DFT results

When a surface Si atom (bonded to 4 Ni and Si, and to C of the adsorbate; level with the adsorbate-free surface's top heavy atom) beside intact adsorbed acetylacetone (enol) on clean NiSi(010) surface (indexed in Pnma with b as the shortest axis) (coverage 0.89 per nm²) is calculated with PBEsol ΔSCF on r2SCAN+rVV10 geometries (remark: its lab check passed, but had no case like this; the thin slab distorts; the surface is metastable, as it has a lower form), the Si 2p3/2 binding energy (referenced to the Fermi level, calibrated to one measured line) is 99.59 eV and the Si 2p3/2 binding energy shift relative to the substrate peak is -0.18 eV.